(10-10) surface of β-Si₃N₄ bearing 4.5 NH₂ and 4.5 NH per square nanometer, band of the symmetric N-H stretch of hydrogen-bonded NH2 bonded to Si (one mode per cell) at the reacting site after the step N-H* + HfCl4 → N-HfCl3* + HCl, A_cell = 1.3 nm²
functional: r2SCAN+rVV10
remark: such values missed their lab check in r2SCAN+rVV10; the product may have lower forms; rough for a hydrogen-bonded group
ν_anh (Morse estimate): 3289 cm-1